Simulation summary

We ran hybrid DFT (HSE06) on the (110) face of LiBi$_{3}$O$_{4}$At$_{2}$ [Amm2, no. 38] (7.9 Å slab) and found that its E$_{vac}$ − E$_{CBM}$ is 2.97 eV.
We ran DFT (r2SCAN) on the (100) surface of RbSrSb [P4/nmm] (5.6 Å film) and found that its E$_{vac}$ − E$_{CBM}$ is 1.45 eV.
We ran EV93 on a (11-20)-oriented film of magnesium carbodiimide (thickness ≈ 8 Å, Cd substituted for the outermost Mg) and found that its E$_{vac}$ − E$_{CBM}$ is 2.07 eV.
When the (001) surface of KAs [P212121] (5.8 Å film) is calculated with hybrid DFT (HSE06), the E$_{vac}$ − E$_{CBM}$ is 0.95 eV.
We ran HSEsol on a 2D slab of magnesium telluride [R-3m, no. 166] (2L) and found that its E$_{vac}$ − E$_{CBM}$ is 3.04 eV.
We ran rVV10 on a 2D slab of SrInBF$_{6}$ [P1, no. 1] (2L) (remark: doubtful) and found that its E$_{vac}$ − E$_{CBM}$ is 5.31 eV.
When a sheet of gamma-PdCl2 [P21/c] (4 layers) is calculated with rVV10, the E$_{vac}$ − E$_{CBM}$ is 5.94 eV.
When the (11-20) face of V$_{4}$AgGaC$_{2}$ [P-6m2, no. 187] (5.8 Å slab) is calculated with HSE12 (remark: doubtful), the E$_{vac}$ − E$_{CBM}$ is 3.60 eV.
We ran DFT (PBEsol) on a substitutional Sn impurity at the Si site in a sheet of silicon ditelluride (1 out of 8) and found that its E$_{vac}$ − E$_{CBM}$ is 4.14 eV.
We ran DFT (r2SCAN) on the (110) face of baddeleyite-type TaNO (7.0 Å slab) and found that its E$_{vac}$ − E$_{CBM}$ is 3.46 eV.
We ran GAM on a sheet of Sb4STe5 and found that its E$_{vac}$ − E$_{CBM}$ is 4.34 eV.
When the (11-20) surface of CdInSbSe [R3m] (6.7 Å film) is calculated with hybrid DFT (HSE06), the E$_{vac}$ − E$_{CBM}$ is 3.84 eV.
We ran DFT (PBEsol) on the (11-20) face of InScO$_{3}$ [R3m, no. 160] (5.1 Å slab) and found that its E$_{vac}$ − E$_{CBM}$ is 4.05 eV.
When the (001) surface of LaTiO3 [C2/m] (11.7 Å film) is calculated with DFT (r2SCAN), the E$_{vac}$ − E$_{CBM}$ is 2.53 eV.
When the (100) face of Al$_{3}$PAs$_{2}$ [I-4m2, no. 119] (6.0 Å slab) is calculated with BLYP, the E$_{vac}$ − E$_{CBM}$ is 4.54 eV.
When the (010) face of calcium dioxide [C2/c, no. 15] (5.3 Å slab) is calculated with hybrid DFT (HSE06), the E$_{vac}$ − E$_{CBM}$ is 1.15 eV.
We ran DFT (PBEsol) on the (11-20) surface of SrNiTeO6 [P312] (5.0 Å film) and found that its E$_{vac}$ − E$_{CBM}$ is 6.28 eV.
When the (11-20) face of InGa$_{2}$N$_{2}$As [P3m1, no. 156] (5.3 Å slab) is calculated with hybrid DFT (HSE06), the E$_{vac}$ − E$_{CBM}$ is 4.26 eV.
When the (110) face of plumbic oxide [I4/m, no. 87] (15.9 Å slab) is calculated with DFT (PBEsol), the E$_{vac}$ − E$_{CBM}$ is 7.06 eV.
We ran DFT (LDA) on the (001) face of ZrSnO$_{4}$ [C2/c, no. 15] (7.6 Å slab) and found that its E$_{vac}$ − E$_{CBM}$ is 4.50 eV.
We ran HSE06+D3(BJ) on a 2D slab of ordered HfS$_{1.2}$Se$_{0.8}$ [C2/m, no. 12] (1-layer) and found that its E$_{vac}$ − E$_{CBM}$ is 4.83 eV.
When a sheet of AsP [P2/m] (1 layer) is calculated with optB88-vdW, the E$_{vac}$ − E$_{CBM}$ is 3.93 eV.
We ran DFT (r2SCAN) on the (10-10) face of KPbBi [P6$_{3}$mc, no. 186] (4.0 Å slab) and found that its E$_{vac}$ − E$_{CBM}$ is 3.84 eV.
We ran r²SCAN+rVV10 on a neutral Mo-on-Se antisite (next to 2 Mo and 1 W) in a sheet of WMoVSe6 (27-atom cell) (remark: doubtful) and found that its E$_{vac}$ − E$_{CBM}$ is 4.48 eV.